First-principles data

* YAlH6 in R-3m: r2SCAN energy of formation -0.36 eV per atom
* CaIrBe in Imma: r2SCAN energy of formation -0.33 eV per atom
* Mn<sub>12</sub>F<sub>23</sub> in Imm2, no. 44: r²SCAN+rVV10 energy of formation -2.82 eV per atom
* CsLiMn<sub>2</sub>As<sub>2</sub> in Pmmn, no. 59: r²SCAN+rVV10 energy of formation -0.58 eV per atom
* CsAgCl3 in I4/mmm: r²SCAN+rVV10 energy of formation -1.41 eV per atom
* K4Fe3Cl12 in I4/mmm: r²SCAN+U+rVV10 energy of formation -1.59 eV per atom
* WMo2O6 in P-31m: r2SCAN energy of formation -2.10 eV per atom
* Mn<sub>4</sub>Ni<sub>4</sub>SnAs<sub>3</sub> in P-43m, no. 215: r2SCAN energy of formation -0.35 eV per atom